Simulation summary

[binary-encounter-Bethe (BEB) theory on G0W0 levels//ωB97X-D3(BJ)] gaseous SiF3(NH2), name: aminotrifluorosilane (remark: this method missed its lab check): maximum total EI cross section = 8.07 Å²
[r2SCAN+rVV10] non-polar orthorhombic (Pbcn) HfO2 with Y on 6.25% of the cation sites and Ta on 6.25% of the cation sites, clamped to the polar phase's (001) plane at 0% biaxial strain, in its own lowest orientation, one quasi-random Hf28Y2Ta2O64 cell: volume/cation = 37.04 Å³, mean of the two in-plane normal stresses (positive in tension) = 4.7 GPa
[RPBE on r2SCAN geometries] molybdenum disilicide [I4/mmm], gallium interstitial (Gaᵢ) (remark: not checked against measurements; may not be converged with the cell's size; it pushes an atom of Si off its site): dissolution energy of Ga, referenced to bulk Ga = 5.33 eV
[rev-vdW-DF2] SiH3Cl adsorbed on Si-terminated TaSi2(10-12) precovered with 6.5 I per nm², 1.53 nm² cell (remark: the surface itself rearranges; an adsorbed state may be short-lived): Si–H bond length in the adsorbate = 1.49 Å, Si–Cl bond length in the adsorbate = 2.08 Å
[LAK + Landauer transport] C-doped Σ13 (431)[1̄11] symmetric tilt grain boundary of bcc W, solute in interstitial positions, 0.98 per nm² of boundary area (remark: the same calculation in r2SCAN missed its lab check on pure metals' clean boundaries; the functionals differ widely on the added resistance; may not be converged): solute-induced increase in specific grain boundary resistance = -0.14 fΩ m², area-normalized resistance = 1.76 fΩ m², electron reflection coefficient R (mean) = 55.9 %, areal Landauer conductance = 0.3171 ×10¹⁵ S/m²
[r2SCAN+rVV10] MgO(111) covered with bridging OH at 13.1 per square nanometre, band of the O-H stretch of weakly hydrogen-bonded OH bonded to Hf and three Mg (the higher in wavenumber of 2 such; one mode per cell) at the reacting site after the step O-H* + Hf(NMe2)4 → O-Hf(NMe2)3* + HNMe2, lateral cell size 0.9 nm² (remark: the product may have lower forms): mean bond distance of the stretching bonds = 0.963 Å, interatomic force constant along the bond axis, from the Cartesian Hessian = 48.4 eV/Å², d(H···O) = 2.50 Å
[HSE06 on r2SCAN geometries] lanthanum interstitial in hydrogenated SiCN glass, 21 at.% hydrogen, q = 0, average of the lowest-energy sites of the cells (remark: not checked against measurements; the glass is a bond-switching model; the guest binds to a flaw of the glass in some cells; the glass settled further in some cells): dissolution energy with respect to a free La atom = -6.70 eV
[r2SCAN+rVV10] Y/Cl co-doped o-ZrO₂ (nonpolar Pbcn, Y on 6.25% of cation sites, Cl on 3.12% of anion sites), zero pressure, one Zr₃₀Y₂O₆₂Cl₂ SQS: average effective coordination number of Cl = 3.5, mean bond length of chlorine atoms = 2.622 Å
[r²SCAN] polar orthorhombic (Pca2_1) HfO₂, Y on 12.5% of cation sites, Ge on 6.25% of cation sites, compensating O vacancies on 3.12% of O sites, at zero stress, single quasirandom Hf₂₆Y₄Ge₂O₆₂ supercell without domain walls, tensor axes: 1 long axis, 3 along P (P = 0 in fluorite) (remark: not checked against measurements; functionals disagree widely): 33 component of the piezoelectric stress tensor e = -0.90 C/m²
[ωB97M-V//ωB97X-D3(BJ)] gaseous V(NtBu)I3, name: (tert-butylimido)triiodovanadium: V 3d character of the excess-electron orbital in the relaxed anion = 75 %, I 5p character of the excess-electron orbital in the relaxed anion = 22 %, RMS radius of the excess-electron orbital in the relaxed anion = 1.6 Å
[PBEsol on HSE06 geometries] diamond cubic silicon, substitutional gold complexed with substitutional sulfur (Au_Si–S_Si), charge +1, spin 1, about C3v symmetry, nucleus: Si with 4 Si at 2.35 to 2.36 Å, 5.93 Å from the atom with the most spin, mean of 6 alike (remark: the ground state is unsure): integrated spin magnetization in the atom's Voronoi volume = 0.035 electrons
[harmonic transition-state theory on r2SCAN+rVV10//rev-vdW-DF2] surface reaction NH₃(ads) + I(ads) → NH₂(ads) + HI(ads) on Si-terminated HfSi(210) (lattice parameters b < c < a) (remark: the same calculation in rev-vdW-DF2 missed its lab check on barriers): 300 °C reverse rate constant per site at unit coverages, log10(k/s⁻¹) = 12.0
[HSE06 on r2SCAN geometries] amorphous gallium-zinc oxide (2:1 Ga:Zn), Ga atom (bonded to 4 O at 1.79 to 1.91 Å) (the lower in coupling of 2 such), defect-free, melt-quenched sample 7 (remark: such values missed their lab check; a learned potential made the glass): C_Q(⁷¹Ga) = -18.9 MHz
[harmonic transition-state theory on RPBE//rev-vdW-DF2] reaction Ir(MeCp)(cod)* → Ir(MeCp)* + cod* on Ir(100), cod: 1,5-cyclooctadiene (remark: the path may rise further; only an estimate, as no saddle converged): log10 of the rate constant of the forward reaction in s⁻¹ at 200 °C = -7.5, log10 of the rate constant of the forward reaction in s⁻¹ at 300 °C = -3.9, log10 of the rate constant of the forward reaction in s⁻¹ at 400 °C = -1.3, 300 °C reverse rate constant per site at unit coverages, log10(k/s⁻¹) = -28.3, log10 of the reaction probability per gas-surface collision at 300 °C = -22.9
[LAK ΔSCF on r2SCAN geometries] amorphous phase of In-Ga-Zn-O with 5:1:3 cation stoichiometry, O atom (of those within 4 Å) whose 1s level changes most at interstitial H (charge -1) (remark: not checked against measurements; a learned potential made the glass; some sites include a lasting rearrangement of the glass; most sites probably have a lower form): 1σ scatter in ΔEB(O 1s) over 24 sites = 0.38 eV
[r²SCAN] amorphous phase of In-Ga-Zn-O with 2:3:1 cation stoichiometry, O atom (bonded to 1 In, 1 Ga and 1 Zn; 2.02 Å from the defect) at interstitial H (charge -1; as a hydroxyl; nearest metals Ga at 2.3 Å, Zn at 2.5 Å, Zn at 2.8 Å, Ga at 2.9 Å and In at 2.9 Å) (remark: not checked against measurements; a learned potential made the glass; it may ionize in a larger cell; metals trap two of the electrons, and in HSE06 such forms are almost never as stable as charge +1; without the cell's charged background, about 0.2 eV higher per unit of positive charge; with the core hole its sign may differ): O 1s BE shift (initial state only) vs. mean O BE of the defect-free film = -0.43 eV, initial-state ΔBE(O 1s) vs. the same atom without the defect = 0.22 eV